1. monoclinic Cu2C2N2SeS [Pm]: DFT-LDA (remark: doubtful: it includes the strain energy of another functional's geometry) mixing energy relative to CuCNS and CuCNSe in the R3m structure 1.876 meV atom⁻¹